ZnIr$_2$Y$_3$Mg$_3$ [P31m], Ta$_{Y}$, 1 in 9
functional: HSE06 hybrid DFT
electronic density of states near the Fermi level (within about 0.4 eV): 0.559 states/eV per atom